Calculated properties

| Compound | Space group | Case | Method | Remark | Result |
|---|---|---|---|---|---|
| PbZrO3 | Pbam | Ge on Pb's site, on the 4g site with 4 O neighbours at a mean 2.50 Å | HSE | a charge may not be stable | lowest stable charge -2 e |
| wurtzite ZnO doped with Zr (4.17% of cation sites), charge-compensated by cation vacancies (4.17% of cation sites) | - | zero stress, single Zn44Zr2O48 SQS, lowest-energy unconstrained switching path found, 48 f.u. reversed | r²SCAN+rVV10 | - | volume per cation site (at the transition state) 24.14 Å³; c/a ratio (at the transition state) 1.581; theoretical band gap (at the transition state) 1.1 eV |